We ran PBEsol on HSE06 geometries on a pair made of chlorine substituting for carbon and scandium substituting for silicon (ClC–ScSi) in 4H-SiC (P63mc, no. 186) (4H polytype, charge -1, spin 1/2, on the hexagonal site of C and the quasi-cubic site of Si, about C1 symmetry, nucleus: C with 4 Si at 1.84 to 1.90 Å, 1.84 Å from the atom with the most spin) and found that its A_iso(¹³C) is 29.5 MHz, its axial component b of the carbon-13 hyperfine tensor (A∥ = a + 2b) is 1.64 MHz and its net spin within the atom's Voronoi cell is 0.027 electrons.